Compound, Symmetry, Theory, Formation energy per atom [eV atom⁻¹]
ordered Cd₀.₈Hg₀.₂S₀.₄Te₀.₆, No. 8, r²SCAN, -0.5
Li3CuCl4, R3m, MACE-MPA-0 (machine-learned potential), -1.6